Calculated properties

Within DFT-PBEsol, a neutral vacant indium site in a sheet of ordered In0.25Ga0.75Se (32 atoms/cell) (remark: doubtful) is found to have a net μ_spin per cell of 0.498 μ_B and a largest on-site spin moment of 0.076 μ_B.